Computed values

crystal; case; method; mean Z* of Ta [e]; mean Z* of Zr [e]; mean Z* of O [e]
Ta-doped m-ZrO₂ (space group P21/c), 12.5% Ta and 3.12% charge-compensating vacancies on the cation sites; fully relaxed, single Zr₂₇Ta₄O₆₄ SQS; r2SCAN+rVV10; 6.12; 5.33; -2.63